Computed values

LAK on r²SCAN geometries predicts that an O atom (bonded to 1 In, 1 Ga and 2 Zn; 3.73 Å from the defect) at an O vacancy holding two H (charge +2; as one H on metal and a hydroxyl; the missing O was bonded to 2 In and 1 Zn; nearest metals In at 2.0 Å, Zn at 2.5 Å, Zn at 2.8 Å, Zn at 3.7 Å and Ga at 4.0 Å) in InGaZnO4 (amorphous, low density, 4.75 g/cm³) (remark: such values missed their lab check; a learned potential made the glass; includes a lasting rearrangement of the glass) has a quadrupole coupling C_Q of ¹⁷O of 3.57 MHz.